Simulation summary

Crystal & Theory & Shortest Ta–Al bond length between adsorbate and surface [Å] & Shortest Ta-Ta bond length at the adsorbate/surface interface [Å] & Shortest C–Al bond length between adsorbate and surface [Å] & Shortest Cl–Al bond length between adsorbate and surface [Å] & Longest Ta-C bond length in the adsorbate [Å] & C–C bond distance in the adsorbate [Å] \\
\hline
Ta(C2H4)(CH3)3Cl adsorbed on Al-terminated Al3Ta(110) & rev-vdW-DF2 & 2.88 & 3.01 & 2.07 & 2.30 & 2.57 & 1.48 \\